First-principles data

According to HSE06@PBE, a freestanding sheet of Al2SeS in P-3m1 (3L) (remark: doubtful) has a CBM depth below vacuum of 3.88 eV. According to DFT-PBEsol, the (001) surface of yttrium niobate in P2/c (film thickness 13.1 Å) has a CBM depth below vacuum of 3.87 eV. According to DFT (LDA), the (100) surface of gallium(III) sulfide in Imm2 (film thickness 7.3 Å) has a CBM depth below vacuum of 4.32 eV. At the DFT (LDA) level, the (11-20) surface of Ga2In3As5 in R3m (8.4 Å film) shows a CBM depth below vacuum of 4.07 eV.